In the lab, InAs (F-43m) shows a cohesive energy of 3.1 eV per atom (298 K). In the lab, InAs (cubic -43m, F-43m) shows a density of 5672 kg/m³. When rocksalt indium(III) arsenide (Fm-3m, cubic) is calculated with PBE, the density is 6.64 g/cm³, the energy above competing phases is 200 meV/atom, the cohesive energy is 2.68 eV/atom and the states at Fermi level is 0.63 per eV per atom.

When GdCBr (C2/m, monoclinic) is calculated with r2SCAN+rVV10, the formation energy is -1.27 eV/atom.

We ran r2SCAN on HfCu2Si2 (I4/mmm, tetragonal) (NSP calculation) and found that its volume is 14.0 Å³/atom.

We ran r2SCAN, on the structure from r2SCAN on Ca2BN2(N3) (R-3m, rhombohedral) and found that its electronic permittivity in r2SCAN is 3.23.

We ran r2SCAN on Li5YO4 (Pmmn, orthorhombic) and found that its volume is 11.4 Å³/atom.

When TaOs (Cmcm, orthorhombic) is calculated with PBE, the formation energy is -0.15 eV/atom.

When Li3Mg2ZnN3 (Imm2, orthorhombic) is calculated with DD-r2SCANH with spin-orbit coupling, the computed band gap is 3.69 eV.

When cadmium metagermanate (C2/c, monoclinic) is calculated with HSE06, the magnetic moment is 0.00 μB/atom.

We ran r2SCAN+rVV10 on chromium aluminum carbide MAX phase and found that its magnetic moment is 0.00 μB/atom.

When Co2IO6 (P312, trigonal) is calculated with r2SCAN, the magnetic moment is 0.00 μB/atom.

We ran PBE on CsBiFeI7 (R3m, rhombohedral) and found that its formation energy is -0.58 eV/atom.

When MnGa4 (Im-3m) is calculated with PBE, the formation energy is -0.17 eV/atom.

We ran r2SCAN on EuPt4Ge2 (Cmmm, orthorhombic) and found that its volume is 17.9 Å³/atom.

When Cs7PTe2 (P63/mmc, hexagonal) is calculated with PBE, the computed least direct gap is 0.62 eV.

When NiTa2S5 (Cmcm, orthorhombic) is calculated with r2SCAN, the magnetic moment is 0.00 μB/atom.

When IrTeCl (P-3m1, trigonal) is calculated with r2SCAN+D4, the formation energy is -0.45 eV/atom.

As measured, MnV2O4 (cubic spinel, Fd-3m) has a density of 4.76 g/cm³ (pycnometry). When MnV2O4 (I41/amd) is calculated with r2SCAN, the density is 4.82 g/cm³, the energy above competing phases is -45 meV/atom and the cohesive energy is 5.90 eV/atom.

When YbCrTeO6 (P-31c, trigonal) is calculated with r2SCAN+U, the density is 6.89 g/cm³ and the energy above competing phases is -14 meV/atom.

As measured, TlInTe2 (I4/mcm) has a band gap of 0.86 eV (indirect). When tetragonal thallium indium ditelluride is calculated with HSE06, the computed band gap is 0.96 eV.

When Nb5GaSn2 (I4/mcm) is calculated with r2SCAN, the magnetic moment is 0.00 μB/atom.

We ran r2SCAN+rVV10 on GdHSe2 (Cmc21, orthorhombic) and found that its largest atomic moment is 6.98 μB, its magnetisation is 0.00 T and its lead of parallel spins over the best other order is -4 meV per magnetic atom.

When Mn2Fe5O12 (R-3, rhombohedral) is calculated with r2SCAN+U, the largest atomic moment is 3.97 μB, the magnetisation is 0.00 T, the size of the spin polarisation at Fermi level is 100 % and the lead of parallel spins over the best other order is -121.1 meV per magnetic atom.

When Sb2OS2 (P21/c) is calculated with HSE06, the computed band gap is 1.98 eV.

When Mn2O(SO4) (I41/amd) is calculated with r2SCAN+U+rVV10, the volume is 12.2 Å³/atom.